Computed values

NbLiS3 [R-3, rhombohedral] (+1.5% uniaxial strain along [1-100]) was studied in WC, where its theoretical band gap equals 0.88 eV.
PdMgTe4 [P21/c, monoclinic] was studied in r2SCAN meta-GGA, where its theoretical band gap equals 0.00 eV.
Within HSE06@PBE, a sheet of ordered MoSe0.5S1.5 (-0.8% biaxial strain in its plane) is found to have a theoretical band gap of 2.19 eV.
Zn3SSeTe [P3m1] (-1.5% biaxial strain in the (0001) plane) was studied in GW (G0W0@PBE), where its theoretical band gap equals 0.89 eV.